First-principles data

| Crystal | Space group | Functional | E_form [eV atom⁻¹] |
|---|---|---|---|
| Ti₆CN₃ | P2₁/m | r²SCAN | -1.41 |